The reaction Al(hfac)* + 2 F* → Al vacancy + AlF2(hfac)(g) at a top Al atom (originally bonded to 5 F) on glassy AlF3 (periodic surface cell, 1.39 nm² in area) was studied in ωB97M-V//r2SCAN+rVV10 (remark: not checked against measurements; one site of one small amorphous model), where its desorption energy of the etching product equals 3.72 eV. The reaction Hf(hfac)3* + F* → Hf vacancy + HfF(hfac)3(g) at a top Hf atom (originally bonded to 5 F and 1 O) on amorphous HfO2 surface with an F coverage of 6.7 nm⁻² (periodic surface cell, 1.19 nm² in area) was studied in HSE06-D3(BJ)//r2SCAN+rVV10 (remark: not checked against measurements; a state may be metastable; crowded by its periodic images; one patch of a glass that a learned potential made; the surface is metastable, as it has a lower form), where its desorption energy of the etching product equals 4.09 eV.